First-principles data

Task: estimate the r2SCAN+DMFT at 600 K with a fixed double counting, paramagnetic, from the conductivity under 0.5 eV result for Fe7Mn6 in C2/m (double counting: fixed, bands: r2scan, kelvin: 600, wavelength: 5000).
Answer: DMFT plasma energy from the partial conductivity sum rule with a cutoff of 0.5 eV 4.92 eV

Task: estimate the r2SCAN+DMFT at 600 K with a fixed double counting, paramagnetic, from the conductivity under 0.5 eV result for CFe4Tb in P6/mmm.
Answer: DMFT plasma energy from the partial conductivity sum rule with a cutoff of 0.5 eV 4.23 eV

Q: What does r2SCAN+DMFT at 600 K with a fixed double counting, paramagnetic, from the conductivity under 0.5 eV give for Mn3Pd5 in Cmmm?
A: The DMFT plasma energy from the partial conductivity sum rule with a cutoff of 0.5 eV is 4.19 eV.

Q: What does r2SCAN+DMFT at 600 K with a fixed double counting, paramagnetic, from the conductivity under 0.5 eV give for AlFeGa in Pmmm?
A: The DMFT plasma energy from the partial conductivity sum rule with a cutoff of 0.5 eV is 4.09 eV.

Task: estimate the r2SCAN+DMFT at 600 K with a fixed double counting, paramagnetic, from the conductivity under 0.5 eV result for D03 Co3Fe.
Answer: DMFT plasma energy from the partial conductivity sum rule with a cutoff of 0.5 eV 5.72 eV

Q: What does PBEsol+DMFT at 600 K with no U on the anions, paramagnetic, from the conductivity under 0.5 eV give for BaCoO6Te in P312 (remark: as a metal, which may be false)?
A: The DMFT plasma energy from the partial conductivity sum rule with a cutoff of 0.5 eV is 0.56 eV.

Task: estimate the r2SCAN+DMFT at 600 K with a fixed double counting, paramagnetic, from the conductivity under 0.5 eV result for Ge2Mn3 in R-3m.
Answer: DMFT plasma energy from the partial conductivity sum rule with a cutoff of 0.5 eV 3.28 eV

Q: What does r2SCAN+DMFT at 600 K with no U on the anions and a fixed double counting, paramagnetic, from the conductivity under 0.5 eV give for VO2(B) in C2/m (double counting: fixed, bands: r2scan, kelvin: 600, wavelength: 633)?
A: The DMFT plasma energy from the partial conductivity sum rule with a cutoff of 0.5 eV is 1.97 eV.

Task: estimate the r2SCAN+DMFT at 600 K with no U on the anions, paramagnetic, from the conductivity under 0.5 eV result for Co3In2O8 in C2/m (double counting: following, bands: r2scan, kelvin: 600, wavelength: 5000).
Answer: DMFT plasma energy from the partial conductivity sum rule with a cutoff of 0.5 eV 1.47 eV

Q: What does r2SCAN+DMFT at 600 K with no U on the anions and a fixed double counting, paramagnetic, from the conductivity under 0.5 eV give for AsHMn3 in P4/mmm?
A: The DMFT plasma energy from the partial conductivity sum rule with a cutoff of 0.5 eV is 3.36 eV.

Q: What does r2SCAN+DMFT at 600 K with a fixed double counting, paramagnetic, from the conductivity under 0.5 eV give for Heusler AlCo2Zr?
A: The DMFT plasma energy from the partial conductivity sum rule with a cutoff of 0.5 eV is 3.44 eV.

Task: estimate the r2SCAN+DMFT at 600 K with a fixed double counting, paramagnetic, from the conductivity under 0.5 eV result for MnCo3Ge2 in P-3m1 (double counting: fixed, bands: r2scan, kelvin: 600, wavelength: 5000).
Answer: DMFT plasma energy from the partial conductivity sum rule with a cutoff of 0.5 eV 3.49 eV

Task: estimate the r2SCAN+DMFT at 600 K with a fixed double counting, paramagnetic, from the conductivity under 0.5 eV result for Co8H in P-3m1.
Answer: DMFT plasma energy from the partial conductivity sum rule with a cutoff of 0.5 eV 6.12 eV

Task: estimate the r2SCAN+DMFT at 600 K with no U on the anions, paramagnetic, from the conductivity under 0.5 eV result for AlNTi2 in P63/mmc.
Answer: DMFT plasma energy from the partial conductivity sum rule with a cutoff of 0.5 eV 4.09 eV

Task: estimate the r2SCAN+DMFT at 600 K with no U on the anions, paramagnetic, from the conductivity under 0.5 eV result for C2N3Ti8 in R-3m (double counting: following, bands: r2scan, kelvin: 600, wavelength: 5000).
Answer: DMFT plasma energy from the partial conductivity sum rule with a cutoff of 0.5 eV 3.67 eV

Task: estimate the r2SCAN+DMFT at 600 K with a fixed double counting, paramagnetic, from the conductivity under 0.5 eV result for CoFe14Ga in Cmmm.
Answer: DMFT plasma energy from the partial conductivity sum rule with a cutoff of 0.5 eV 5.05 eV

Task: estimate the r2SCAN+DMFT at 600 K with no U on the anions, paramagnetic, from the conductivity under 0.5 eV result for six-layer hexagonal barium ruthenate.
Answer: DMFT plasma energy from the partial conductivity sum rule with a cutoff of 0.5 eV 3.08 eV

Q: What does r2SCAN+DMFT at 600 K with a fixed double counting, paramagnetic, from the conductivity under 0.5 eV give for CoNi in R-3m?
A: The DMFT plasma energy from the partial conductivity sum rule with a cutoff of 0.5 eV is 6.50 eV.

Q: What does r2SCAN+DMFT at 600 K with no U on the anions and a fixed double counting, paramagnetic, from the conductivity under 0.5 eV give for Heusler MnNi2Sb?
A: The DMFT plasma energy from the partial conductivity sum rule with a cutoff of 0.5 eV is 3.82 eV.

Q: What does r2SCAN+DMFT at 600 K with a fixed double counting, paramagnetic, from the conductivity under 0.5 eV give for B2Fe2Ho in I4/mmm?
A: The DMFT plasma energy from the partial conductivity sum rule with a cutoff of 0.5 eV is 4.05 eV.

Task: estimate the r2SCAN+DMFT at 600 K with no U on the anions, paramagnetic, from the conductivity under 0.5 eV result for MoN4Ti3 in Pm-3m.
Answer: DMFT plasma energy from the partial conductivity sum rule with a cutoff of 0.5 eV 6.51 eV

Q: What does r2SCAN+DMFT at 600 K with no U on the anions and a fixed double counting, paramagnetic, from the conductivity under 0.5 eV give for As4BaMn4Rb in P4/mmm?
A: The DMFT plasma energy from the partial conductivity sum rule with a cutoff of 0.5 eV is 1.92 eV.

Q: What does r2SCAN+DMFT at 600 K with no U on the anions, paramagnetic, from the conductivity under 0.5 eV give for γ-trititanium pentoxide?
A: The DMFT plasma energy from the partial conductivity sum rule with a cutoff of 0.5 eV is 2.63 eV.

Task: estimate the r2SCAN+DMFT at 600 K with no U on the anions, paramagnetic, from the conductivity under 0.5 eV result for Na2Ni3O5 in C2/m (double counting: following, bands: r2scan, kelvin: 600, wavelength: 633).
Answer: DMFT plasma energy from the partial conductivity sum rule with a cutoff of 0.5 eV 1.99 eV

Q: What does r2SCAN+DMFT at 600 K with no U on the anions, paramagnetic, from the conductivity under 0.5 eV give for dinickel nitride (Ni2N) in P4/mmm?
A: The DMFT plasma energy from the partial conductivity sum rule with a cutoff of 0.5 eV is 4.63 eV.

Q: What does r2SCAN+DMFT at 600 K with a fixed double counting, paramagnetic, from the conductivity under 0.5 eV give for Fe3InSi2 in P6/mmm?
A: The DMFT plasma energy from the partial conductivity sum rule with a cutoff of 0.5 eV is 4.22 eV.

Task: estimate the r2SCAN+DMFT at 600 K with a fixed double counting, paramagnetic, from the conductivity under 0.5 eV result for Fe3MnNb2 in P63/mmc.
Answer: DMFT plasma energy from the partial conductivity sum rule with a cutoff of 0.5 eV 4.87 eV

Task: estimate the r2SCAN+DMFT at 600 K with no U on the anions and a fixed double counting, paramagnetic, from the conductivity under 0.5 eV result for filled skutterudite As12Fe4La in Im-3.
Answer: DMFT plasma energy from the partial conductivity sum rule with a cutoff of 0.5 eV 2.07 eV

Q: What does r2SCAN+DMFT at 600 K with a fixed double counting, paramagnetic, from the conductivity under 0.5 eV give for Fe4Ni5Zn in P4/mmm (double counting: fixed, bands: r2scan, kelvin: 600, wavelength: 5000)?
A: The DMFT plasma energy from the partial conductivity sum rule with a cutoff of 0.5 eV is 4.87 eV.

Q: What does r2SCAN+DMFT at 600 K with a fixed double counting, paramagnetic, from the conductivity under 0.5 eV give for Mn3Co4Ge in I4/mmm (double counting: fixed, bands: r2scan, kelvin: 600, wavelength: 5000)?
A: The DMFT plasma energy from the partial conductivity sum rule with a cutoff of 0.5 eV is 4.71 eV.

Q: What does r2SCAN+DMFT at 600 K with a fixed double counting, paramagnetic, from the conductivity under 0.5 eV give for Mn2Ni in I4/mmm (double counting: fixed, bands: r2scan, kelvin: 600, wavelength: 5000)?
A: The DMFT plasma energy from the partial conductivity sum rule with a cutoff of 0.5 eV is 4.22 eV.

Task: estimate the r2SCAN+DMFT at 600 K with a fixed double counting, paramagnetic, from the conductivity under 0.5 eV result for AlFe3Si2 in P6/mmm.
Answer: DMFT plasma energy from the partial conductivity sum rule with a cutoff of 0.5 eV 4.46 eV